DFT results

Formula	Space group	System	Functional	Remark	Result
amorphous Ga-Zn oxide (Ga:Zn = 5:1)	-	O atom (bonded to 3 Ga; 2.63 Å from the defect) at interstitial H (charge -1; as H on metal; nearest metals Ga at 1.5 Å, Ga at 1.8 Å, Ga at 3.0 Å, Ga at 3.1 Å and Ga at 3.2 Å)	HSE06 on r²SCAN geometries	such values missed their lab check; a learned potential made the glass; usually not the lowest form at this charge	C_Q(¹⁷O) 5.05 MHz
TiC	Fm-3m	glide on (111) with slip vector 1/6[-1-12]	r²SCAN	-	magnitude of the slip displacement vector 1.767 Å